ferroelectric orthorhombic HfO$_2$, Si–Si complex ($\mathrm{Si_{Hf}}$–$\mathrm{Si_{Hf}}$), charge +1, spin 1/2, about C1 symmetry, nucleus: Hf with 7 O at 2.03 to 2.29 Å, 3.71 Å from the atom with the most spin
functional: HSE06
remark: a lower, rearranged state exists; the electron may be partly the host's own; the isotropic part lacks core polarization
isotropic ¹⁷⁷Hf hyperfine coupling a: -4.25 MHz
axial ¹⁷⁷Hf hyperfine coupling b (A∥ = a + 2b): -0.12 MHz